First-principles data

crystal & case & method & remark & average Rh–O(carboxyl) bond length [angstrom] & mean Rh–N_amine distance [angstrom] & mean Rh–O(H2O) bond length [angstrom] & H-bond count with outer waters (solute as donor) & number of H-bonds accepted from outer-shell waters \\
\hline
dication [Rh(C$_2$H$_4$NO$_2$)(H$_2$O)$_4$]²⁺ in water & octahedral, singlet, ligand bound by 1 amine N and 1 carboxyl O; ligand, in any protonation state: glycinate & B3LYP-D4/C-PCM with 12 explicit outer waters & a structure keeps a stray imaginary mode & 1.984 & 2.024 & 2.081 & 10 & 3 \\